{"compound": "vanadium antimonate", "space_group": "P-42_1m, tetragonal", "method": "r2SCAN+U", "crystal density [g/cc]": 5.94, "lab value": "VSbO4 (P42/mnm): density 5980 kg/m³, or 5.98 g/cm³"}
{"compound": "CuRb7F9", "space_group": "P4/mmm, tetragonal", "method": "r²SCAN", "crystal density [g/cc]": 4.03, "signed distance to the hull of all other phases (positive above) [meV per atom]": 15, "cohesive energy [eV atom⁻¹]": 3.72, "density of states at the Fermi level [per eV per atom]": 0.06}
{"compound": "Sn2IrEu", "space_group": "Cmcm, orthorhombic", "method": "r²SCAN", "crystal density [g/cc]": 10.43, "signed distance to the hull of all other phases (positive above) [meV per atom]": -40, "cohesive energy [eV atom⁻¹]": 4.61, "density of states at the Fermi level [per eV per atom]": 0.54}
{"compound": "ordered Na0.5Li1.5PtBi", "space_group": "P-4m2, tetragonal", "method": "r²SCAN", "crystal density [g/cc]": 9.77, "cohesive energy [eV atom⁻¹]": 3.21, "density of states at the Fermi level [per eV per atom]": 0.30}
{"compound": "Mn2O3", "space_group": "C2/c", "method": "r²SCAN", "crystal density [g/cc]": 5.14, "signed distance to the hull of all other phases (positive above) [meV per atom]": 29, "cohesive energy [eV atom⁻¹]": 5.04, "lab value": "Mn2O3 (bixbyite, Tl2O3 type, Ia-3): density 5.032 g/cm³ (298 K, X-ray density); Mn2O3 (phase not stated): cohesive energy 4.71 eV per atom (heats of formation)"}
{"compound": "Na2Te", "space_group": "Fm-3m", "method": "GGA-PBE", "crystal density [g/cc]": 2.92, "cohesive energy [eV atom⁻¹]": 2.47, "lab value": "density 2.9 g/cm³, cohesive energy 2.52 eV per atom (heats of formation)"}
{"compound": "MnBO3", "space_group": "C2/c, monoclinic", "method": "r2SCAN+U", "crystal density [g/cc]": 4.13}
{"compound": "RhCr2O4", "space_group": "Fd-3m, cubic", "method": "r2SCAN+U", "crystal density [g/cc]": 5.80, "signed distance to the hull of all other phases (positive above) [meV per atom]": 185}